NaSbO₃–AgNbO₃ heterointerface grown on LSAT(001); a dielectric-dependent hybrid+SOC (remark: this method failed a lab check: barrier for electrons); conduction band offset of AgNbO₃ with respect to NaSbO₃ 0.258 eV
Hg0.5Zn0.5Se/AlAs0.8125P0.1875 on In0.25Ga0.75As(110); HSE06+SOC (remark: this method failed a lab check: barrier for electrons); conduction band offset of AlAs₀.₈₁₂₅P₀.₁₈₇₅ with respect to Hg₀.₅Zn₀.₅Se 1.03 eV
AgNbO₃–NaSbO₃ heterointerface grown on CaTiO₃(001); a dielectric-dependent hybrid+SOC (remark: this method failed a lab check: barrier for electrons); conduction band offset of NaSbO₃ with respect to AgNbO₃ -0.0565 eV
InₓGa₁₋ₓAs (x = 0.875)–InₓAl₁₋ₓAs (x = 0.5625) heterointerface grown on GaSb(001); HSE06+SOC; conduction band offset of In₀.₅₆₂₅Al₀.₄₃₇₅As with respect to In₀.₈₇₅Ga₀.₁₂₅As 0.544 eV; valence band offset of In₀.₈₇₅Ga₀.₁₂₅As with respect to In₀.₅₆₂₅Al₀.₄₃₇₅As 0.125 eV; theoretical E_g(In₀.₈₇₅Ga₀.₁₂₅As) 0.218 eV; theoretical E_g(In₀.₅₆₂₅Al₀.₄₃₇₅As) 0.887 eV
GaAs₁₋ₓSbₓ (x = 0.4375)–Al₀.₇₅Ga₀.₂₅As₀.₆₂₅Sb₀.₃₇₅ heterointerface grown on AlAs₀.₇₅Sb₀.₂₅(001); HSE06+SOC; conduction band offset of Al₀.₇₅Ga₀.₂₅As₀.₆₂₅Sb₀.₃₇₅ with respect to GaAs₀.₅₆₂₅Sb₀.₄₃₇₅ 0.335 eV; valence band offset of GaAs₀.₅₆₂₅Sb₀.₄₃₇₅ with respect to Al₀.₇₅Ga₀.₂₅As₀.₆₂₅Sb₀.₃₇₅ 0.376 eV; theoretical E_g(GaAs₀.₅₆₂₅Sb₀.₄₃₇₅) 0.796 eV; theoretical E_g(Al₀.₇₅Ga₀.₂₅As₀.₆₂₅Sb₀.₃₇₅) 1.51 eV
HgₓZn₁₋ₓS (x = 0.625)–ZnS₁₋ₓSeₓ (x = 0.6875) heterointerface grown on ZnS₀.₅₆₂₅Se₀.₄₃₇₅(001); HSE06+SOC; conduction band offset of ZnS₀.₃₁₂₅Se₀.₆₈₇₅ with respect to Hg₀.₆₂₅Zn₀.₃₇₅S 1.46 eV; valence band offset of Hg₀.₆₂₅Zn₀.₃₇₅S with respect to ZnS₀.₃₁₂₅Se₀.₆₈₇₅ -0.0527 eV; theoretical E_g(Hg₀.₆₂₅Zn₀.₃₇₅S) 1.16 eV; theoretical E_g(ZnS₀.₃₁₂₅Se₀.₆₈₇₅) 2.56 eV
Si₁₋ₓGeₓ (x = 0.9375)–Si₁₋ₓGeₓ (x = 0.21875) heterointerface grown on Si₀.₂₅Ge₀.₇₅(001); HSE06+SOC; conduction band offset of Si₀.₇₈₁₂₅Ge₀.₂₁₈₇₅ with respect to Si₀.₀₆₂₅Ge₀.₉₃₇₅ -0.560 eV; valence band offset of Si₀.₀₆₂₅Ge₀.₉₃₇₅ with respect to Si₀.₇₈₁₂₅Ge₀.₂₁₈₇₅ 0.486 eV; theoretical E_g(Si₀.₀₆₂₅Ge₀.₉₃₇₅) 0.778 eV; theoretical E_g(Si₀.₇₈₁₂₅Ge₀.₂₁₈₇₅) 0.705 eV
ZnₓCd₁₋ₓSe (x = 0.6875)–CdSe heterointerface grown on CdS₀.₈₁₂₅Se₀.₁₈₇₅(001); HSE06+SOC; conduction band offset of CdSe with respect to Zn₀.₆₈₇₅Cd₀.₃₁₂₅Se -0.463 eV; valence band offset of Zn₀.₆₈₇₅Cd₀.₃₁₂₅Se with respect to CdSe -0.0173 eV; theoretical E_g(Zn₀.₆₈₇₅Cd₀.₃₁₂₅Se) 1.80 eV; theoretical E_g(CdSe) 1.32 eV